## low-density a-InGaZnO4 model with ρ = 5.24 g·cm⁻³, H atom (of a hydroxyl; nearest O at 0.969 and 2.25 Å; its O has In at 2.18 Å (which has 3 O), In at 2.38 Å (6 O), In at 2.42 Å (5 O)) at interstitial H (charge -1; as a hydroxyl; nearest metals Ga at 2.6 Å, In at 2.7 Å, In at 2.7 Å, In at 2.9 Å and Zn at 3.0 Å)
HSE06 on r2SCAN geometries results
remark: such values missed their lab check, which had only other elements; a learned potential made the glass; metals trap two of the electrons, and in HSE06 such forms are almost never as stable as charge +1; includes a lasting rearrangement of the glass
nuclear quadrupole coupling constant C_Q of ²H: 0.291 MHz
quadrupolar asymmetry: 0.04

## a-In–Ga–Zn–O with cation ratio In:Ga:Zn = 5:1:6, H atom (of a hydroxyl; nearest O at 0.975 and 2.18 Å; its O has Zn at 1.99 Å (which has 4 O), In at 2.28 Å (6 O), In at 2.38 Å (4 O)) at interstitial H (charge -1; as a hydroxyl; nearest metals Zn at 2.4 Å, In at 2.6 Å, In at 2.8 Å, In at 2.9 Å and In at 3.1 Å)
HSE06 on r2SCAN geometries results
remark: such values missed their lab check, which had only other elements; a learned potential made the glass; metals trap two of the electrons, and in HSE06 such forms are almost never as stable as charge +1; includes a lasting rearrangement of the glass
nuclear quadrupole coupling constant C_Q of ²H: 0.272 MHz
quadrupolar asymmetry: 0.06

## a-InGaO (In:Ga = 1:5), H atom (neighbours Ga at 1.55 Å (which has 4 O), Ga at 2.04 Å (4 O); nearest O at 2.47 and 2.53 Å) at an O vacancy holding one H (charge -1; as H on metal; the missing O was bonded to 3 Ga; nearest metals Ga at 2.1 Å, Ga at 2.2 Å, Ga at 2.3 Å, Ga at 3.1 Å and Ga at 3.7 Å)
LAK on r2SCAN geometries results
remark: such values missed their lab check, which had only other elements; a learned potential made the glass; metals trap two of the electrons, and in HSE06 such forms are almost never as stable as charge +1; includes a lasting rearrangement of the glass
nuclear quadrupole coupling constant C_Q of ²H: 0.100 MHz
quadrupolar asymmetry: 0.04

## a-In–Ga–Zn–O with cation ratio In:Ga:Zn = 5:1:3, H atom (neighbours Zn at 1.68 Å (which has 4 O), In at 1.74 Å (4 O); nearest O at 2.44 and 2.45 Å) at interstitial H (charge -1; as H on metal; nearest metals Zn at 1.7 Å, In at 1.7 Å, Zn at 2.5 Å, In at 3.1 Å and In at 3.3 Å)
LAK on r2SCAN geometries results
remark: such values missed their lab check, which had only other elements; a learned potential made the glass; usually not the lowest form at this charge
nuclear quadrupole coupling constant C_Q of ²H: 0.098 MHz
quadrupolar asymmetry: 0.05